{"compound": "stannite Cu2CdSnTe4", "system": "gallium atom occupying a cadmium lattice site (GaCd), sublattice concentration 1/4", "method": "LDA", "calculated energy of the lowest unoccupied state relative to the highest occupied state [eV]": 0.000}
{"compound": "CsLaTe2", "space_group": "#166", "method": "PBEsol", "Debye temperature from elastic constants [K]": 158.1}